| formula | symmetry | theory | average volume per atom [Å³/atom] |
|---|---|---|---|
| Rh4FeHf5 | P4/mmm | r²SCAN | 17 |